Y<sub>2</sub>TaNbO<sub>8</sub> in I-4, 1/1 SL; DFT (r2SCAN) (remark: doubtful: two programs disagree under PBEsol); optical extinction coefficient at a wavelength of 193 nm: 0.862